We ran HSE06 on r2SCAN geometries on the (0001) I3 (T2) stacking fault in BeO (beryllium oxide) (P6_3mc) and found that its step in an electron's potential energy across the fault (going towards the cation face) is -0.262 eV.
When the intrinsic stacking fault on (111) in GaP (F-43m) (under 2% tensile biaxial strain in the plane) is calculated with HSE06 on r2SCAN geometries, the step in an electron's potential energy across the fault (going towards the cation face) is 0.012 eV.
We ran HSE06 on r2SCAN geometries on the stacking fault (1,2) on (0001) in SiC (P63mc) (4H polytype, Zhdanov numbers counted towards the Si face) and found that its step in an electron's potential energy across the fault (going towards the cation face) is 0.061 eV.
We ran PBEsol on r2SCAN geometries on the coherent twin boundary on (111) in GaSb (F-43m) (a rotation twin, under 3% compressive strain along the plane's normal, counting the work against that constant stress) and found that its step in an electron's potential energy across the fault (going towards the cation face) is -0.005 eV.
We ran LDA on r2SCAN geometries on the four-layer cubic inclusion on (0001) in GaN (gallium nitride) (P6_3mc) (for the two interfaces together) and found that its step in an electron's potential energy across the fault (going towards the cation face) is -0.352 eV.
When the intrinsic stacking fault (ISF) on (111) in InAs (indium arsenide) (F-43m) (εzz = −3% (z ∥ plane normal), enthalpy at the corresponding fixed σzz) is calculated with LDA on r2SCAN geometries, the step in an electron's potential energy across the fault (going towards the cation face) is 0.020 eV.
When the (0001) I2 intrinsic stacking fault in InN (indium nitride) (P6_3mc) (εzz = −3% (z ∥ plane normal), enthalpy at the corresponding fixed σzz) is calculated with PBEsol on r2SCAN geometries, the step in an electron's potential energy across the fault (going towards the cation face) is -0.232 eV.
We ran HSE06 on r2SCAN geometries on the I1 stacking fault on (0001) in CdSe (P63mc) and found that its step in an electron's potential energy across the fault (going towards the cation face) is -0.028 eV.
When the I1 stacking fault on (0001) in AlN (aluminum nitride) (P6_3mc) is calculated with PBEsol on r2SCAN geometries, the step in an electron's potential energy across the fault (going towards the cation face) is -0.277 eV.
We ran HSE06 on r2SCAN geometries on the four-layer cubic inclusion on (0001) in ZnS (zinc sulfide) (P6_3mc) (for the two interfaces together) and found that its step in an electron's potential energy across the fault (going towards the cation face) is -0.057 eV.
We ran HSE06 on r2SCAN geometries on the coherent twin interface on the (111) plane in GaAs (gallium arsenide) (F-43m) (ortho-twin, ε∥ = −2% (biaxial)) and found that its step in an electron's potential energy across the fault (going towards the cation face) is -0.004 eV.
We ran LDA on r2SCAN geometries on the inclusion of four cubically stacked layers on (0001) in ZnO (P63mc) (both faces together) and found that its step in an electron's potential energy across the fault (going towards the cation face) is -0.291 eV.
We ran HSE06 on r2SCAN geometries on the intrinsic stacking fault (ISF) on (111) in AlAs (aluminum arsenide) (F-43m) (εzz = −3% (z ∥ plane normal), enthalpy at the corresponding fixed σzz) and found that its step in an electron's potential energy across the fault (going towards the cation face) is 0.072 eV.
We ran HSE06 on r2SCAN geometries on the three-layer twin on (111) in InP (indium phosphide) (F-43m) (for the two interfaces together) and found that its step in an electron's potential energy across the fault (going towards the cation face) is 0.038 eV.
When the (0001) I2 intrinsic stacking fault in CdS (cadmium sulfide) (P6_3mc) is calculated with LDA on r2SCAN geometries, the step in an electron's potential energy across the fault (going towards the cation face) is -0.061 eV.
We ran PBEsol on r2SCAN geometries on the intrinsic stacking fault (ISF) on (111) in AlSb (aluminum antimonide) (F-43m) (2% biaxial tensile strain in the plane) and found that its step in an electron's potential energy across the fault (going towards the cation face) is 0.016 eV.
When the three-layer twin on (111) in InSb (indium antimonide) (F-43m) (for the two interfaces together) is calculated with PBEsol on r2SCAN geometries, the step in an electron's potential energy across the fault (going towards the cation face) is -0.003 eV.
We ran HSE06 on r2SCAN geometries on the three-layer twin on (111) in BAs (boron arsenide) (F-43m) (for the two interfaces together) and found that its step in an electron's potential energy across the fault (going towards the cation face) is -0.062 eV.
We ran LDA on r2SCAN geometries on the extrinsic stacking fault on (0001) in BN (P63mc) and found that its step in an electron's potential energy across the fault (going towards the cation face) is -0.113 eV.
We ran LDA on r2SCAN geometries on the intrinsic stacking fault on (111) in AlP (F-43m) and found that its step in an electron's potential energy across the fault (going towards the cation face) is 0.061 eV.
When the coherent twin interface on the (111) plane in CdTe (cadmium telluride) (F-43m) (rotation twin, 3% tensile strain normal to the plane, including the work done against that constant stress) is calculated with PBEsol on r2SCAN geometries, the step in an electron's potential energy across the fault (going towards the cation face) is 0.003 eV.